Computed values

crystal  space group  method  net magnetization [Bohr magnetons per atom]
NaBaVS₄  Ama2, orthorhombic  PBE  0.00
Sc₂CoRh  Fm-3m, cubic  r2SCAN  0.00